Mo(110) (clean surface), reaction C8H17S* → C8H17* + S* at a full inhibitor layer of 1-octanethiol (bound by OctSH → C8H17S* + ½ H2; 5.9 per nm²), 1.54 nm² supercell
functional: transition-state theory on rev-vdW-DF2//r2SCAN+rVV10
remark: r2SCAN+rVV10 missed its lab check on layers' densities and losses; the product can fall back, so it assumes a further step that takes 1 s; the products may lie far above their lowest places; with estimated vibrations
log10 of the net rate per site in s⁻¹, ignoring competing reactions (150 °C): -1.3
log10 of the net rate per site in s⁻¹, ignoring competing reactions (250 °C): -1.1
log10 of the net rate per site in s⁻¹, ignoring competing reactions (350 °C): -0.9
log10 of the net rate per site in s⁻¹, ignoring competing reactions (450 °C): -0.8

bare TiN(100), reaction Ru(tmm)(CO)3 → Ru(tmm)(CO)2* + CO* (Ru(tmm)(CO)3 = tricarbonyl(trimethylenemethane)ruthenium) at a full inhibitor layer of imidazole (bound by imidazole → C3H3N2* + ½ H2; 3.9 per nm²), less one molecule per cell,, 1.78 nm² cell, gas at 10 Pa
functional: transition-state theory on r2SCAN+rVV10
remark: not checked against measurements; from a constrained structure, not a true saddle; the inhibitors move aside, over an unknown barrier; the top may be a constrained point on the way into the layer; with estimated vibrations
Arrhenius activation energy of the reaction from the adsorbed state (250 °C): 1.03 eV
log10 of the prefactor of the reaction from the adsorbed state in s⁻¹ (250 °C): 13.1
log10 of the rate constant of the reaction from the adsorbed state in s⁻¹ (250 °C): 3.2
log10 of the reverse rate constant in s⁻¹ (250 °C): 3.1
log10 of the forward rate per site in s⁻¹, ignoring the reverse reaction (250 °C): 0.5

Ru(0001) (clean surface), bis(ethylcyclopentadienyl)ruthenium adsorbed on a full inhibitor layer of phenol (bound by phenol → C6H5O* + ½ H2; 2.5 per nm²), 1.57 nm² supercell
functional: r2SCAN+rVV10
remark: not checked against measurements
molecular adsorption energy (negative if bound): -0.96 eV

amorphous SiO2 with 4.1 OH per 100 Å² of surface, tetrakis(dimethylamido)hafnium adsorbed on a full inhibitor layer of octylphosphonic acid (bound by OctPO3H2 + OH* → PC8H18O3* + H2O; 4.1 per nm²), less one molecule per cell,, 1.45 nm² supercell
functional: r2SCAN+rVV10
remark: not checked against measurements; one patch of a glass that a learned potential made; the reference layer relaxed to a lower form; the slab has a lower form
molecular adsorption energy (negative if bound): -0.85 eV

bare Ir(111), reaction [C4H9S]* + MoO2Cl2 → Cl* + [C4H9S]MoO2Cl at a full inhibitor layer of butanethiol (bound by BuSH → C4H9S* + ½ H2; 5.7 per nm²), 1.59 nm² cell, gas at 10 Pa
functional: transition-state theory on r2SCAN+rVV10
remark: not checked against measurements; from a constrained structure, not a true saddle; the top may be a constrained point on the way into the layer; with estimated vibrations
log10 of the net rate per site in s⁻¹, ignoring competing reactions (250 °C): -16.2
log10 of the net rate per site in s⁻¹, ignoring competing reactions (400 °C): -12.7
log10 of the net rate per site in s⁻¹, ignoring competing reactions (550 °C): -10.4

OH-terminated monoclinic HfO2(-111) (2.3 terminal and 2.3 bridging OH nm⁻²), reaction O-H* + HfCl4 → O-HfCl3* + HCl at a full inhibitor layer of butanethiol (bound by BuSH + OH* → C4H9S* + H2O; 3.8 per nm²), supercell area 1.31 nm², p_gas = 10 Pa
functional: transition-state theory on rev-vdW-DF2//r2SCAN+rVV10
remark: not checked against measurements; from a constrained structure, not a true saddle; other bonds change too; the true top may be higher; with estimated vibrations
log10 of the net rate per site in s⁻¹, ignoring competing reactions (150 °C): -10.7
log10 of the net rate per site in s⁻¹, ignoring competing reactions (250 °C): -8.9
log10 of the net rate per site in s⁻¹, ignoring competing reactions (350 °C): -7.7

bare Cu(111), reaction Ru(PhEt)(Et-chd) → Ru(Et-chd)* + PhEt* (Ru(PhEt)(Et-chd) = (1-ethyl-1,4-cyclohexadiene)(ethylbenzene)ruthenium) at a full inhibitor layer of 3-hexyne (bound by hexyne → C6H9* + ½ H2; 2.7 per nm²), less one molecule per cell,, 1.48 nm² cell
functional: r2SCAN+rVV10
remark: not checked against measurements; from a constrained structure, not a true saddle; the inhibitors move aside, over an unknown barrier
transition-state energy (relative to the separated reactants): -0.12 eV
activation barrier (from the adsorbed state): 0.98 eV
shift of the transition-state energy by the inhibitor (inhibited less uninhibited surface, each at its best site): 0.33 eV

W(110) (clean surface), reaction [C5H4N]* + Ru(tmm)(CO)3 → [C5H4N]Ru(tmm)(CO)2* + CO (Ru(tmm)(CO)3 = tricarbonyl(trimethylenemethane)ruthenium) at a full inhibitor layer of pyridine (bound by pyridine → C5H4N* + ½ H2; 4.7 per nm²), less one molecule per cell,, supercell area 1.48 nm², p_gas = 10 Pa
functional: transition-state theory on rev-vdW-DF2//r2SCAN+rVV10
remark: not checked against measurements; a structure isn't fully relaxed; an upper limit; from a constrained structure, not a true saddle; the final products' energy is unknown; the true top may be higher; with estimated vibrations
log10 of the net rate per site in s⁻¹, ignoring competing reactions (150 °C): -9.3
log10 of the net rate per site in s⁻¹, ignoring competing reactions (250 °C): -8.2
log10 of the net rate per site in s⁻¹, ignoring competing reactions (350 °C): -7.4

amorphous MoO3 with 4.1 OH per nm² (a model of molybdenum's native oxide), bis(ethylcyclopentadienyl)ruthenium adsorbed on a full inhibitor layer of bis(dimethylamino)dimethylsilane (bound by SiMe2(NMe2)2 + H* → SiC4H12N* + C2H7N; 2.0 per nm²), 1.46 nm² cell
functional: transition-state theory on optB88-vdW//r2SCAN+rVV10
remark: not checked against measurements; one patch of a glass that a learned potential made; with estimated vibrations
Arrhenius activation energy of molecular desorption (250 °C): 0.89 eV
log10 of the rate constant of molecular desorption in s⁻¹ (150 °C): 7.6
log10 of the rate constant of molecular desorption in s⁻¹ (250 °C): 9.7
log10 of the rate constant of molecular desorption in s⁻¹ (350 °C): 11.0

a-WO3 with 4.1 OH/nm² (W native oxide model), H2O adsorbed on a full inhibitor layer of trimethoxy(propyl)silane (bound by Si(nPr)(OMe)3 + H* → SiC5H13O2* + CH4O; 2.0 per nm²), 1.46 nm² supercell
functional: ωB97M-V//r2SCAN+rVV10
remark: r2SCAN+rVV10 missed its lab check on layers' densities and losses; one patch of a glass that a learned potential made
molecular adsorption energy (negative if bound): -0.32 eV

Ge(100)-(2×1), with one H on each dimer atom, reaction Ge-H* + RuO4 → Ge-(RuO4·H)*, 1.28 nm² cell, gas at 10 Pa
functional: transition-state theory on optB88-vdW//r2SCAN+rVV10
remark: r2SCAN+rVV10 missed its lab check on sticking probabilities; a lower path may exist; an electron probably moves on adsorption; the path was followed in a higher electronic state
Arrhenius activation energy of the reaction from the adsorbed state (250 °C): 0.13 eV
log10 of the rate constant of the reaction from the adsorbed state in s⁻¹ (250 °C): 11.3